Simulation summary

WP in P-6m2, No. 187
functional: PBE
unit-cell parameter a: 3.247 angstrom
cell parameter along the c axis: 3.213 angstrom
crystal density: 12.16 g/cc
nearest-neighbor distance averaged over all atoms: 2.469 angstrom
shortest W nearest-neighbour distance: 2.469 angstrom
maximum first-shell bond length around tungsten: 2.469 angstrom
observed: WP (MnP-type, Pnma): density 12.3 g/cm³

ordered ZnGeAs0.5P1.5 in C2, No. 5, under 1.5 GPa
functional: r²SCAN
unit-cell parameter a: 12.07 angstrom
unit cell dimension b: 5.459 angstrom
cell parameter along the c axis: 5.478 angstrom
crystal density: 4.574 g/cc
nearest-neighbor distance averaged over all atoms: 2.338 angstrom
shortest As nearest-neighbour distance: 2.408 angstrom